We ran r2SCAN on a (0 1 0)-oriented Sr2IrO8H8 surface (space group P21/c) (top layer H, then O) and found that its γ_surf is 0.44 J m⁻². We ran r2SCAN on the (110) surface of Sr2Pt2In (space group C2/c) (ending in half a plane of Sr over Pt) and found that its γ_surf is 0.83 J m⁻². We ran r2SCAN on a (0 0 1)-oriented Ga2Ba3N4 surface (space group Pnna) (top layer 3 Ba, then 2 N) and found that its γ_surf is 0.71 J m⁻². We ran r2SCAN on a (1 0 -2)-oriented Au5Y2F21 surface (space group P2/c) (top layer F, then F and F) and found that its γ_surf is 0.21 J m⁻².